| formula | space group | theory | remark | result |
|---|---|---|---|---|
| LaYTa2O8 | No. 3 | LDA | doubtful: it includes the strain energy of another functional's geometry | YTaO4–LaTaO4 mixing energy (P2/c endmembers as reference) 12.82 meV/atom |
| ordered Cd0.25Hg0.25Mg0.25Zn0.25Se | No. 39 | PET-MAD-S 1.6 (machine-learned potential) | - | bulk modulus B_0 50 GPa |